RPBE//r²SCAN+rVV10 run on Cl/Si(111), coverage 15.6 Cl nm⁻², adsorbed on the clean 2×2 adatom/rest-atom reconstruction, reaction HCl(g) → Cl(surface) + 1/2 H2(g), 1.53 nm² cell (remark: r2SCAN+rVV10 missed its lab check on metals; a rebuilt layer, which a real surface needn't reach) finished: average ΔE of reaction over the coverage range from zero to the present coverage = -0.68 eV
HSE06//r²SCAN+rVV10 run on mono-H-terminated Ge(100)-(2×1) (one H bonded to each dimer atom) following adsorption of 1.6 HF per nm², reaction HF(g) → HF(surface, split or whole), 1.28 nm² cell (remark: r2SCAN+rVV10 missed its lab check on metals; a rebuilt layer, which a real surface needn't reach) finished: average ΔE of reaction over the coverage range from zero to the present coverage = -0.26 eV, average ΔE of reaction over the coverage range from 0.8 per nm² to the present coverage = -0.40 eV